Computed values

Na2Cu4S3 (C2/m, #12), biaxially strained by +1.2% in the (010) plane by DFT-HSE06 => calculated band gap 0.70 eV